Simulation summary

| Formula | Space group | Case | Functional | Remark | Result |
|---|---|---|---|---|---|
| Ga9Pt2Ca3 | #12 | neutral vacant calcium site (12-fold site), 28-site supercell, all Δμ = 0 relative to the elemental phases | rev-vdW-DF2 | doubtful: it includes the strain energy of another functional's geometry | formation energy 2.18 eV |
| Ni7Fe2 | #162 | cobalt dopant on a nickel site (next to 6 Fe and 6 Ni), site fraction 1/21 | r²SCAN | - | ΔE_sub 0.08 eV |
| germanium telluride | - | bromine dopant on a tellurium site (2-fold site) in a sheet, site fraction 1/16 | vdW-DF3-opt2 | doubtful | work function φ 4.41 eV |
| NiRu4Zr5 | #123 | - | PET-OMat-S (machine-learned potential) | - | volume per atom 17.3 Å³/atom |